First-principles data

At the PBE level, In<sub>3</sub>As<sub>2</sub>Sb [Pm, monoclinic] shows a lattice parameter along the a axis of 7.763 Å, a lattice parameter b of 4.485 Å and a lattice parameter c of 10.97 Å.

At the PBE level, CdZnO<sub>2</sub> [Pmc2<sub>1</sub>, orthorhombic] shows a lattice parameter along the a axis of 3.440 Å, a lattice parameter b of 6.072 Å, a lattice parameter c of 5.579 Å, a mass per unit volume of 5.979 g/cm³, an average nearest-neighbor distance of 2.057 Å and a shortest interatomic distance of 1.992 Å.

According to PBE, Cd<sub>2</sub>PI [P3m1, trigonal] has a lattice parameter along the a axis of 4.417 Å and a lattice parameter c of 7.963 Å.

At the PBEsol level, B replacing C in Ti<sub>2</sub>AlC MAX phase (1-in-8 replacement) shows a lattice parameter along the a axis of 3.048 Å, a lattice parameter c of 13.67 Å, a ⟨d<sub>NN</sub>⟩ (dopant site, 6-fold coordination) of 2.142 Å and a relative change in volume per atom of 0.916 %.